{"compound": "MgTi2O2(PO4)2", "space_group": "P2_1/c, #14", "system": "conduction electrons", "method": "HSE06 + spin-orbit coupling", "remark": "The electrons are so heavy that they may hop rather than move in bands, which the calculation assumes", "thermoelectric power at 900 K and a carrier density of 1e+18 cm⁻³ [uV/K]": -814, "thermoelectric power at 900 K and a carrier density of 1e+19 cm⁻³ [uV/K]": -615, "thermoelectric power at 900 K and a carrier density of 1e+20 cm⁻³ [uV/K]": -417, "thermoelectric power at 900 K and a carrier density of 1e+21 cm⁻³ [uV/K]": -221}